[MACE-MPA-0 (machine-learned potential)] A15 Mo3Ge: volume = 15.3 Å³ per atom
[HSE] Eu2Pt6Si (C2/m): calculated band gap = 0.00 eV
[r²SCAN] ZnMn2TiO6 (R3), -0.75% biaxial strain in the (0001) plane: volume = 10.1 Å³ per atom
[PBEsol+DMFT] W5Mo4Fe (P4/mmm): largest lasting moment of a d shell in the paramagnet = 1.648 μB, largest instantaneous moment of a d shell = 2.181 μB
[HISS] Pd5Ag (C2/m), +2% biaxial strain in the (001) plane, other dimensions held: density of states within about 0.2 eV of the Fermi level = 0.927 states/eV per atom
[MACE-MPA-0 (machine-learned potential)] BaSrZn2 (R3m): volume = 37.4 Å³ per atom
[vdW-DF-cx] Rb2CaPbBr6 (Fm-3m), on the lattice of Cs2CaPbBr6: mean electron effective mass = 0.44 electron masses
[r²SCAN] KScTe2 (R-3m), on the lattice of RbScTe2: calculated band gap = 1.18 eV
[r²SCAN] AgCu2Al5 (Cm): lattice constant a = 8.996 Å, lattice constant b = 2.806 Å, lattice constant c = 9.534 Å, density = 5.204 g/cm³, mean distance to the nearest neighbour = 2.623 Å, β of the conventional cell = 101.3 °
[EAM (force field)] CoPt2Ni8 (C2/m), -1% biaxial strain in the (010) plane: energy relative to the unstrained cell = 1.396 meV/atom, mean in-plane stress, positive in tension = -2.012 GPa
[evGW@r2SCAN] Mg2ZnSe2Te (I-4m2), +2.25% shear strain between [100] and [001]: calculated smallest direct gap = 3.451 eV
[HSE] HgPbF6 (R-3) (remark: doubtful: it relaxed to a cell whose proportions differ from the given one's by over 8%): calculated smallest direct gap = 2.959 eV
[r²SCAN] Ga3Al4As4Sb3 (R3m) (remark: doubtful): mean electron effective mass = 0.26 electron masses
[TASK] La2Ru2CPb2 (C2/m), at 1 GPa: density of states within about 0.2 eV of the Fermi level = 0.436 states/eV per atom
[LDA] PdCo3Au3In5 (P3m1): volume = 18.1 Å³ per atom
[HSE] MgCd2Hg2Se5 (C2221): density = 6.062 g/cm³, mean distance to the nearest neighbour = 2.638 Å, lattice constant a = 6.124 Å, lattice constant b = 30.56 Å, lattice constant c = 6.120 Å
[GGA-PBEsol] Hf2ZrNi4Si4 (Immm): elastic Debye temperature = 511.3 K
[r2SCAN+SOC] Pt2Ni3Al5 (C2/m), -1.5% biaxial strain in the (001) plane: density of states within about 0.2 eV of the Fermi level = 0.374 states/eV per atom
[r2SCAN+D3(BJ)] V2Se5 (P2_1/m): net magnetic moment = 0.19 μB per atom
[PET-OMat-S (machine-learned potential)] TaPt (Pm-3m): volume = 17.1 Å³ per atom
[TASK] chromium(II) oxide (P4_2/mmc), -0.8% biaxial strain in the (001) plane: largest spin moment on one atom = 3.555 μB
[r²SCAN] Zr2TiCo2Si3 (Cmc2_1), +2% biaxial strain in the (001) plane: lattice constant a = 3.830 Å, lattice constant b = 10.13 Å, lattice constant c = 12.54 Å, density = 5.905 g/cm³, mean distance to the nearest neighbour = 2.435 Å, shortest distance from Si to its first shell of neighbours = 2.255 Å
[WC] chalcopyrite-type CuPN2, -1.6% uniaxial strain along [001] (remark: doubtful): hole mass (harmonic mean over directions) = 2.064 m_e
[r2SCAN+SOC] La3Cu2Zn4 (C2/m) (remark: doubtful: it includes the strain energy of another functional's geometry): formation energy = -0.31 eV per atom